DFT results

AlGa2InO6 in Cm, neutral O monovacancy (VO) (next to 1 Ga and 2 In), 30-atom supercell, referenced to the pure elements by SCAN (remark: doubtful: it includes the strain energy of another functional's geometry) → defect formation enthalpy ΔH_f 2.2 eV
Li4Mg2PbSn in R-3m, neutral Li-on-Sn antisite defect (LiSn), 32-atom supercell, referenced to the pure elements by MS2 (remark: doubtful: it includes the strain energy of another functional's geometry) → defect formation enthalpy ΔH_f 1.4 eV